Calculated properties

4H-SiC (space group P63mc), Cl on C's site next to interstitial F, 4H polytype, charge -1, spin 1/2, on the hexagonal site of C, about C1 symmetry, nucleus: Cl with 3 Si at 2.03 to 2.53 Å and 1 F at 2.20 Å, part of the defect, 2.53 Å from the atom with the most spin; DD-PBE0 on HSE06 geometries (remark: the isotropic part lacks core polarization); isotropic hyperfine parameter A_iso of chlorine-35 20.7 MHz; A_aniso(³⁵Cl) (A∥ = A_iso + 2A_aniso) 2.46 MHz